{"formula": "LaZnC (lanthanum zinc carbide)", "sg": "C2/m, No. 12", "case": "Mg_Zn, 1 in 8", "xc": "r2SCAN+SOC", "remark": "doubtful: it includes the strain energy of another functional's geometry", "substitution energy [eV]": 0.71}
{"formula": "La3Pt4Zn4 intermetallic", "sg": "Immm, No. 71", "xc": "GGA-PBEsol", "V/N [Å3/atom]": 19.7}
{"formula": "Pb7Se6Te", "sg": "P-1, No. 2", "case": "Va_Se^{0} (site 2 of 3), 28-atom cell", "xc": "GGA-PBEsol", "calculated energy separation between the highest filled and lowest empty states [eV]": 0.000}
{"formula": "ZrTaCoSi2 (zirconium tantalum cobalt silicide)", "sg": "I-4m2, No. 119", "case": "Zn_Co, 1 in 5", "xc": "GGA-PBEsol", "substitution energy [eV]": 0.47}
{"formula": "HgSe (mercury selenide)", "sg": "Pmn2_1, No. 31", "case": "(100)-oriented surface, 9.8 Å film", "xc": "mTASK", "ionization energy [eV]": 5.23, "expt.": "HgSe (F-43m): ionisation energy 5.8 eV (photoelectric threshold)"}
{"formula": "TiMo3S6Se2", "sg": "Pm", "case": "neutral Ti-on-Mo antisite (site 3 of 3), 24-atom cell, from the pure elements", "xc": "r2SCAN+D3(BJ)", "formation energy E_f [eV]": -0.45}
{"formula": "yavapaiite-type GeO8P2Sr", "sg": "C2/m, No. 12", "case": "Sn_P, 1 in 8", "xc": "HSE06", "unit cell dimension a [Å]": 8.007, "unit cell dimension b [Å]": 5.190, "unit-cell parameter c [Å]": 7.296, "avg. dopant–NN distance (4 neighbors) [Å]": 1.925, "ΔV/V (per-atom volumes) [%]": 2.176}
{"formula": "Mo5Ir4Rh intermetallic", "sg": "P4/mmm, No. 123", "case": "W_Mo (site 2 of 3), 20% W", "xc": "r²SCAN", "DOS within ~0.4 eV of E_F [states/eV per atom]": 0.550}
{"formula": "IPSrZr", "sg": "R3m, No. 160", "xc": "PET-OMat-S (machine-learned potential)", "VRH shear modulus G [GPa]": 22.25, "modulus of elasticity (Hill average) [GPa]": 57.07, "C11 [GPa]": 79.65, "C12 [GPa]": 23.60, "C13 [GPa]": 30.42, "C33 [GPa]": 65.66}
{"formula": "Tl2PbZrS4 (thallium lead zirconium sulfide)", "sg": "C2/c, No. 15", "case": "Zr_Pb^{0}, 32-atom cell, from the pure elements", "xc": "r2SCAN+rVV10", "remark": "doubtful: it includes the strain energy of another functional's geometry", "formation energy E_f [eV]": -1.09}
{"formula": "PS8V4", "sg": "F-43m, No. 216", "case": "In_V, 1 in 8", "xc": "r²SCAN", "remark": "doubtful", "total spin magnetic moment of the cell [μB]": 7.017}
{"formula": "VMo2TaS8 (vanadium molybdenum tantalum sulfide)", "sg": "Pmm2, No. 25", "case": "In_Mo (site 2 of 2), 1 in 4", "xc": "r²SCAN", "remark": "doubtful: it includes the strain energy of another functional's geometry", "substitution energy [eV]": 4.01}
{"formula": "delta′-NTi2", "sg": "I4_1/amd, No. 141", "case": "Mo_Ti, 1 in 20", "xc": "GGA-PBEsol", "DOS within ~0.4 eV of E_F [states/eV per atom]": 0.499}
{"formula": "PbGe8C", "sg": "Cm", "xc": "GGA-PBEsol", "unit-cell parameter c [Å]": 16.62, "crystallographic density D_x [g/cm^3]": 5.983, "avg. NN distance r_NN [Å]": 2.356, "average distance from Pb to its 4 nearest neighbors [Å]": 2.650}
{"formula": "Cd3Ga2HfO8 (cadmium gallium hafnium oxide)", "sg": "P1, No. 1", "case": "Ag_Cd (site 3 of 3), 1 in 6", "xc": "HISS", "calculated energy separation between the highest filled and lowest empty states [eV]": 2.171, "total spin magnetic moment of the cell [μB]": 1, "largest single-site spin moment (m_max) [μB]": 0.503}
{"formula": "Ni3Ge4 (nickel germanide)", "sg": "C2/m, No. 12", "case": "(001)-oriented surface, 9.3 Å film", "xc": "LDA", "DOS within ~0.2 eV of E_F [states/eV per atom]": 0.546}